## NbSb<sub>2</sub> (#12), ε<sub>biax</sub> = -1.2% in the (010) plane
PET-OMAD-S (machine-learned potential) results
strain energy per atom: 3.983 meV atom⁻¹
mean in-plane stress σ<sub>∥</sub> (positive = tensile): -2.437 GPa